Computed values

formula & case & theory & remark & relaxation energy in charge state -1, from the equilibrium geometry of charge state -2 [eV] & Huang–Rhys factor on the q = -1 potential energy surface, starting from the q = -2 structure & effective phonon frequency ħΩ for charge state -1 in the -1/-2 configuration coordinate diagram [meV] & effective phonon frequency ħΩ for charge state -2 in the -1/-2 configuration coordinate diagram [meV] & emission bandwidth at 0 K for hole capture by a center of charge -2 [eV] \\
\hline
α-Al₂O₃ & V_O-F_O pair, total magnetic moment 0 μB for q = -1 and 1 μB for q = -2 & DFT-r2SCAN & a lower electronic state was found; the same atoms are lower as another defect; such values missed their lab check & 1.43 & 24 & 51 & 49 & 0.72 \\